Computed values

formula & case & theory & remark & result \\
\hline
rock-salt AlN co-doped with 16.7 at.% Be and 16.7 at.% Si (cation basis) & unstressed, disorder represented by a single Al$_{32}$Be$_8$Si$_8$N$_{48}$ quasirandom cell & HSE06 on r2SCAN+rVV10 geometries & this method missed its lab check & calculated band-gap energy (counting any defect levels) 5.3 eV \\
Ti-doped layered hexagonal Zn$_{0.67}$Mg$_{0.33}$O with charge-compensating cation vacancies (Ti on 4.17%, vacancies on 4.17% of cation sites), layers held flat & unstressed, disorder represented by a single Zn$_{28}$Mg$_{16}$Ti$_2$O$_{48}$ quasirandom cell & HSE06 on r2SCAN+rVV10 geometries & this method missed its lab check & calculated band-gap energy (counting any defect levels) 3.4 eV \\
polar orthorhombic (Pca21) Hf$_{0.5}$Zr$_{0.5}$O$_2$ with Sr on 3.12% of the cation sites and W on 3.12% of the cation sites & unstressed, disorder represented by a single Hf$_{15}$Zr$_{15}$SrWO$_{64}$ quasirandom cell & r2SCAN & not checked against measurements & calculated band-gap energy (counting any defect levels) 2.9 eV \\
antipolar o-HfO$_2$ (Pbca) containing 3.12% Al and 3.12% Y on a cation basis plus compensating V_O on 1.56% of the O sublattice & unstressed, disorder represented by a single Hf$_{30}$AlYO$_{63}$ quasirandom cell & HSE06 on r2SCAN+rVV10 geometries & not checked against measurements & calculated band-gap energy (counting any defect levels) 5.8 eV \\
rock salt AlN with Ca on 16.7% of the cation sites and Sn on 16.7% of the cation sites & stress-free, one quasi-random Al32Ca8Sn8N48 cell & PBEsol & the same calculation in HSE06 missed its lab check & calculated band-gap energy (counting any defect levels) 1.7 eV \\
16-formula-unit rock-salt MgO cell with 1 Ge on the Mg sublattice and 1 empty Mg site & space group I4/mmm, lowest-energy configuration sampled, fully relaxed at zero pressure & LDA & not checked against measurements & calculated band-gap energy 4.4 eV \\
polar orthorhombic (Pca21) ZrO2 with Sn on 6.25% of the cation sites & (001) film at 0% biaxial strain, one quasi-random Zr30Sn2O64 cell, uniform polarization reversal with the polar and spacer layers swapping roles & HSE06 on r2SCAN+rVV10 geometries & - & calculated band-gap energy (at the transition state) 5.6 eV \\
Al-Nb co-doped Pbcn HfO$_2$ (6.25 cat.% Al, 6.25 cat.% Nb) & epitaxial constraint: polar phase (001), biaxial strain -2%, orientation of lowest energy for this phase, 1 SQS, Hf$_{28}$Al$_2$Nb$_2$O$_{64}$ & LDA & not checked against measurements & calculated band-gap energy (counting any defect levels) 3.6 eV \\
tetragonal P42/nmc ZrO$_2$ co-doped with Al on 6.25% of cation sites and H on 3.12% of anion sites & unstressed, disorder represented by a single Zr$_{30}$Al$_2$O$_{62}$H$_2$ quasirandom cell & HSE06 & not checked against measurements; the tetragonal cell is distorted, and is tetragonal only on average & calculated band-gap energy (counting any defect levels) 5.5 eV \\
perovskite-structured NaTaO$_3$ & (111) film, 0% epitaxial strain, P21/c structure & DD-PBE0 on r2SCAN+rVV10 geometries & not checked against measurements; functionals give different space groups & calculated band-gap energy 4.5 eV \\
layered hexagonal (held flat) Al0.75Sc0.25N with compensating vacancies on 2.08% of the cation sites and compensating vacancies on 2.08% of the N sites & stress-free, one quasi-random Al35Sc12N47 cell & r2SCAN & the same calculation in HSE06 missed its lab check & calculated band-gap energy (counting any defect levels) 1.7 eV \\
HfO$_2$:Al (Pca2₁, 12.5% cation-site substitution, 3.12% of O sites vacant for charge balance) & (111) thin film, in-plane biaxial strain 0%, one Hf$_{28}$Al$_4$O$_{62}$ quasirandom supercell, homogeneous ferroelectric switching along the Pbcm path in which O²⁻ penetrates the cation planes & HSE06 on r2SCAN+rVV10 geometries & a more distorted form of the stress-free polar phase is lower & calculated band-gap energy (at the transition state) 5.0 eV \\
polar orthorhombic (Pca21) ZrO2 with Pr on 6.25% of the cation sites and compensating vacancies on 1.56% of the O sites & stress-free, one quasi-random Zr30Pr2O63 cell, uniform polarization reversal with the polar and spacer layers swapping roles & HSE06 on r2SCAN+rVV10 geometries & 4f levels left out & calculated band-gap energy (at the transition state) 5.0 eV \\
perovskite SrZrO$_3$ supercell of 8 formula units with 1 Zr replaced by Ga and 1 H added interstitially & lowest-energy configuration found, zero stress, space group P1 & DD-PBE0 on r2SCAN+rVV10 geometries & not checked against measurements & calculated band-gap energy 5.8 eV \\
antipolar orthorhombic (Pbca) ZrO2 with S on 3.12% of the anion sites & Zr$_{32}$O$_{62}$S$_2$ cell at its equilibrium lattice parameters & LDA & not checked against measurements & calculated band-gap energy (counting any defect levels) 3.0 eV \\
zinc blende AlN with Mg on 6.25% of the cation sites and compensating vacancies on 2.08% of the N sites & stress-free, one quasi-random Al45Mg3N47 cell & HSE06 on r2SCAN+rVV10 geometries & this method missed its lab check & calculated band-gap energy (counting any defect levels) 2.1 eV \\
(Si, Ce) co-doped monoclinic HfO$_2$ (P21/c) with 3.12% Si and 3.12% Ce on the cation sites & unstressed, disorder represented by a single Hf$_{30}$SiCeO$_{64}$ quasirandom cell & HSE06 on r2SCAN+rVV10 geometries & not checked against measurements & calculated band-gap energy (counting any defect levels) 4.1 eV \\
t-HfO$_2$:Tb (P42/nmc) with 6.25% Tb on the cation sublattice and 1.56% charge-compensating V_O on the O sublattice & unstressed, disorder represented by a single Hf$_{30}$Tb$_2$O$_{63}$ quasirandom cell & HSE06 on r2SCAN+rVV10 geometries & not checked against measurements; 4f levels left out & calculated band-gap energy (counting any defect levels) 6.1 eV \\
Hf$_{0.5}$Zr$_{0.5}$O$_2$:Pr (Pca2₁, 6.25% cation-site substitution, 1.56% of O sites vacant for charge balance) & unstressed, disorder represented by a single Hf$_{15}$Zr$_{15}$Pr$_2$O$_{63}$ quasirandom cell & HSE06 on r2SCAN+rVV10 geometries & not checked against measurements; 4f levels left out & calculated band-gap energy (counting any defect levels) 4.9 eV \\
Janus MoSSe homobilayer with atomic sequence S-Mo-Se-Se-Mo-S and stacking sequence AbA BcB from bottom to top & layers pressed together at 4 GPa, registry given from bottom to top, anions as capital letters & rev-vdW-DF2 with spin-orbit coupling & not checked against measurements & calculated band-gap energy 1.1 eV \\
Pb-substituted perovskite CaTiO$_3$ (6 Pb on Ca sites per 8 formula units) & one quasi-random cell, stress-free, space group Pmm2 & HSE06 on r2SCAN+rVV10 geometries & not checked against measurements; functionals give different forms of the perovskite cell & calculated band-gap energy 3.2 eV \\
RP-phase Sr$_5$Ti$_4$O$_{13}$ with 2 of its Ti exchanged for Al and 1 O removed, per 2 formula units & lowest-energy configuration found, zero stress, space group C2 & HSE06 on r2SCAN+rVV10 geometries & not checked against measurements & calculated band-gap energy 2.9 eV \\
monoclinic (P21/c) HfO2 with Ti on 6.25% of the cation sites & clamped to the polar phase's (111) plane at -2% biaxial strain, in its own lowest orientation, one quasi-random Hf30Ti2O64 cell & r2SCAN & not checked against measurements; the monoclinic phase is strongly distorted & calculated band-gap energy (counting any defect levels) 3.7 eV \\
HfO$_2$:Gd (Pca2₁, 6.25% cation-site substitution, 1.56% of O sites vacant for charge balance) & (001) thin film, in-plane biaxial strain +2%, one Hf$_{30}$Gd$_2$O$_{63}$ quasirandom supercell, homogeneous ferroelectric switching along the Pbcm path in which O²⁻ penetrates the cation planes & HSE06 on r2SCAN+rVV10 geometries & 4f levels left out & calculated band-gap energy (at the transition state) 4.7 eV \\
wurtzite ZnO with Na on 16.7% of the cation sites and Y on 16.7% of the cation sites & stress-free, one quasi-random Zn32Na8Y8O48 cell, uniform polarization reversal through the layered hexagonal structure & HSE06 on r2SCAN+rVV10 geometries & - & calculated band-gap energy (at the transition state) 3.0 eV \\
zinc blende AlN co-doped with 12.5% Ga and 12.5% Lu on the cation sites & unstressed, disorder represented by a single Al$_{36}$Ga$_6$Lu$_6$N$_{48}$ quasirandom cell & HSE06 on r2SCAN+rVV10 geometries & this method missed its lab check & calculated band-gap energy (counting any defect levels) 4.3 eV \\
sphalerite-type GaN with Fe occupying 8.33% of the cation sublattice & unstressed, disorder represented by a single Ga$_{44}$Fe$_4$N$_{48}$ quasirandom cell & HSE06 on r2SCAN+rVV10 geometries & this method missed its lab check; an electronic state is unsure & calculated band-gap energy (counting any defect levels) 2.5 eV \\
Zn-Sn co-doped h-BN-like AlN (12.5% Zn, 12.5% Sn of cation sites), constrained to be planar & unstressed, disorder represented by a single Al$_{36}$Zn$_6$Sn$_6$N$_{48}$ quasirandom cell & HSE06 on r2SCAN+rVV10 geometries & this method missed its lab check & calculated band-gap energy (counting any defect levels) 2.3 eV \\
layered hexagonal (held flat) Al0.75Sc0.25N with Hf on 6.25% of the cation sites and compensating vacancies on 2.08% of the cation sites & clamped to the wurtzite phase's (0001) plane at 0% biaxial strain, one quasi-random Al32Sc12Hf3N48 cell & LDA & the same calculation in HSE06 missed its lab check & calculated band-gap energy (counting any defect levels) 1.5 eV \\
HfO$_2$:Mg (Pca2₁, 3.12% cation-site substitution, 1.56% of O sites vacant for charge balance) & epitaxial constraint: polar phase (001), biaxial strain +2%, orientation of lowest energy for this phase, 1 SQS, Hf$_{31}$MgO$_{63}$ & PBEsol & not checked against measurements & calculated band-gap energy (counting any defect levels) 3.8 eV \\
perovskite SrZrO$_3$:Al,F (1 Al_Zr + 1 F_O per 8 f.u.) & lowest-energy configuration found, zero stress, space group P1 & DD-PBE0 on r2SCAN+rVV10 geometries & not checked against measurements & calculated band-gap energy 5.7 eV \\
Hf$_{0.5}$Zr$_{0.5}$O$_2$:Sr (Pca2₁, 6.25% cation-site substitution, 3.12% of O sites vacant for charge balance) & epitaxial constraint: polar phase (001), biaxial strain 0%, orientation of lowest energy for this phase, 1 SQS, Hf$_{15}$Zr$_{15}$Sr$_2$O$_{62}$ & r2SCAN & not checked against measurements & calculated band-gap energy (counting any defect levels) 4.1 eV \\